Calculated properties

LDA gives Hf_Ca in Bi2Pd4Ca (P4_2/mnm) (1 of 4 replaced) (remark: doubtful: it includes the strain energy of another functional's geometry) an energy of substitution of 1.02 eV.
r2SCAN gives Ti_Yb in rocksalt YbAs (1 of 16 replaced) (remark: doubtful) a lattice constant a of 5.738 Å and an average bond length at the dopant site (6 nearest neighbors) of 2.691 Å.
r2SCAN predicts that neutral B_i in B2 PdCa (supercell size: 32 atoms) has a maximum host-atom displacement Δr_max of 0.171 Å.
r2SCAN gives neutral Va_I in K2TeI4 (I4/mmm) (28-atom supercell, referenced to the pure elements) a formation enthalpy of 1.70 eV.
r2SCAN+rVV10 gives Ni4Cu3Zn (I4/mmm) a mean atomic volume of 10.9 Å^3/atom.
PBEsol predicts that neutral Va_Sb in ordered LaAs0.5Sb0.5 (P6_3/mmc) (32-atom supercell, referenced to the pure elements) has a formation enthalpy of 2.59 eV.
HSE06 predicts that a (100)-cut slab of Hf3Si (thickness of about 11 Å, with substitution of the outermost Hf by Zr) has a DOS within ~0.2 eV of EF of 0.565 states/eV per atom.
HSE06 gives Cd_Sc in ordered Sc0.5In0.25Al0.25N (Cmmm) (1 of 8 replaced) a calculated largest eigenvalue gap in the neighborhood of the Fermi level of 2.228 eV and a calculated E_gap (HOMO-LUMO) of 0.000 eV.
PBEsol gives Li_Sn in rocksalt SnSe (Fm-3m) (1 of 16 replaced) (remark: doubtful) an energy of substitution of -1.24 eV.
SevenNet-l3i5 (machine-learned potential) predicts that WCrV4 (P2/m) has a compression modulus of 223 GPa.
HSE06 gives GaZn2AgTe4 (Pm) a mean atomic volume of 30.3 Å^3/atom.
BEEF-vdW gives MnCu4Te4(001) (I-42m) (film thickness 11.8 Å) a magnetic moment of 0.36 μ_B/atom.